Simulation summary

NbTaLiCsO6 (R3m) by PBE → conduction-band effective mass 1.03 m0
ordered Zr0.5Ti0.5O2 (P21/m), at 3 GPa by r2SCAN (remark: doubtful: the cell's symmetry or starting geometry may have kept it from a lower structure) → conduction-band effective mass 1.21 m0